Simulation summary

Crystal & Symmetry & System & Method & Energy difference between the lowest direct and fundamental quasiparticle gaps (G₀W₀, r²SCAN starting point) [eV] \\
\hline
potassium cuprate(III) (KCuO$_{2}$) & Cmcm & start: r²SCAN & G₀W₀@r²SCAN & 0.41 \\
In$_{3}$GaP$_{4}$ & I$\bar{4}$2m & start: r²SCAN & G₀W₀@r²SCAN & 0.00 \\